DFT results

rev-vdW-DF2//r2SCAN+rVV10 predicts that the reaction O-Si(nPr)(OMe)2* + H → O-Si(nPr)(OMe)* + MeOH (ligand's removal by a hydrogen atom; following O-H* + Si(nPr)(OMe)3 → O-Si(nPr)(OMe)2* + MeOH; the grafted Si is bonded to one O of the surface) on α-cristobalite SiO2(101) with 4.9 single Si-OH groups per nm² (A = 1.63 nm² per surface cell) (remark: not checked against measurements) has a transition-state energy relative to the adsorbed state of 0.96 eV, an ETS − E(separated reactants) of 0.91 eV, a reverse barrier height with respect to the products in their adsorbed state of 0.67 eV and an Ea,overall incl. desorption (largest energy increase from any state to a later one) of 0.96 eV. detailed balance with unit sticking on optB88-vdW//rev-vdW-DF2 predicts that SiH3CH2CHCH2 on the Si-terminated PtSi(011) surface (axes b < a < c) (remark: the same calculation in rev-vdW-DF2 missed its lab check on binding energies) has a log₁₀ of the desorption rate coefficient in s⁻¹ at 200 °C of 0.7, a log₁₀ of the desorption rate coefficient in s⁻¹ at 300 °C of 3.8 and a log₁₀ of the desorption rate coefficient in s⁻¹ at 400 °C of 5.9. ωB97M-V/SMD//B3LYP-D4 gives Al silicate Al-O bond cleavage by H3PO4 (Al(OH)2(H2O)-OSi(OH)3 cluster, water as solvent) (pathway with the entering group first bound to the metal, at 1 M etchant with 3 more explicit waters) (remark: this method missed its lab check; includes the metal's uptake of water; the metal may hold too few waters; forms with a further bridge, which can be much lower, were left out) a ΔE_elec of the reactant complex vs. separated reactants of -99.5 kJ mol⁻¹, a TS1 electronic energy relative to the free reactants (Al-O bond forms) of -72.6 kJ mol⁻¹, an electronic energy of the first intermediate (bond intact, new non-water ligand on the metal) relative to the separated reactants of -86.2 kJ mol⁻¹, an electronic energy ΔE of the second TS (transfer of 2 H) measured from the separated reactants of -75.2 kJ mol⁻¹, a second-intermediate electronic energy (bond not yet cleaved, incoming non-water group coordinated to the metal, zero at infinitely separated reactants) of -130.8 kJ mol⁻¹ and an E(TS3) − E(separated reactants) for the step with 2 H transfers of -81.0 kJ mol⁻¹. r2SCAN+rVV10 gives bis(1,4-di-tert-butyl-1,4-diazabutadiene)cobalt adsorbed on hydroxylated α-Al2O3(0001), with 15.3 bridging OH per nm² (non-dissociative adsorption, θ = 0.73 nm⁻²) (remark: not checked against measurements) an adsorbate binding energy Eb (more negative = stronger binding) of -1.11 eV.